Crystal & Symmetry & Case & Functional & Result \\
\hline
Ag₂NiTeO₆ & R3 & - & r2SCANh & enthalpy of formation -0.77 eV/atom \\
NaPb2Mn2V3O12 & I41/acd & pair: Na Pb & a learned potential & lowest two-atom swap energy from a machine-learned potential (MLIP-relaxed cells, no DFT relaxation) -0.10 eV; machine-learned potential energy difference, lowest competing ordering minus the given structure, in cells relaxed by that potential and not by DFT (smallest cells, or any size if clearly below that structure) -3 meV atom⁻¹ \\
YSbO3 & Pnma & - & r2SCAN+rVV10 & volume 14.6 Å3/atom \\
BiSc₄Si₂O₄ & I4/mmm & - & r²SCAN & magnetic moment 0.00 μB/atom \\